Computed values

crystal  space group  case  method  remark  result
trigonal SnCu2Au  P3m1  -  PET-OMat-S (machine-learned potential)  -  lowest optical-branch frequency at the BZ center (negative for an imaginary mode) 40.25 cm⁻¹
tetragonal Co3AsTe4  I-42m  -  HSE12s  -  atomic volume 30.5 A^3/atom
trigonal CaRbSbI6  P312  -0.75% isotropic strain within the (0001) plane  PBEsol  without LO-TO splitting  ω_max(Γ) 192 cm⁻¹
tetragonal ZnRu3V2  P4/mmm  -  r2SCAN  -  mass density 9.746 g/cm3; mean distance to the closest neighbouring atom 2.543 Å; average distance d_avg from Zn to the 14 nearest atoms 2.785 Å
monoclinic YNa2AsO4  P2/m  -  vdW-DF2  -  transverse sound velocity v_t of the polycrystalline aggregate 3.522 km/s; Debye temperature (elastic) 484.9 K
monoclinic Ga3InAs3N  Pm  [001] axis strained uniaxially by +1.2%  PET-MAD-S 1.6 (machine-learned potential)  -  atomic volume 20.9 A^3/atom
CsBaSb  P4/nmm  -  LDA  -  calculated energy band gap 0.95 eV
triclinic MnTi4Hf  P-1  -  HSE06  -  atomic volume 16.6 A^3/atom
trigonal Cs3F2Br  P-3m1  -  HSE12+SOC  -  calculated direct band gap 5.616 eV
rhombohedral Li2KP  R3m  -  PET-OMat-S+D3(BJ) (machine-learned potential)  without LO-TO splitting  ω_max(Γ) 485 cm⁻¹
tetragonal AuCu2SbSe4  I-42m  -  PBEsol  -  elastic constant C33 81.20 GPa; elastic constant C44 24.06 GPa; frequency of the highest optical mode at Γ in the computed cell 201.8 cm⁻¹; polycrystalline Poisson's ratio ν (Hill average) 0.384; longitudinal sound speed in the polycrystalline material 3.667 km/s; transverse sound velocity v_t of the polycrystalline aggregate 1.591 km/s
tetragonal GaYSr  I4/mmm  -  HSE06  -  lowest optical-branch frequency at the BZ center (negative for an imaginary mode) 54.44 cm⁻¹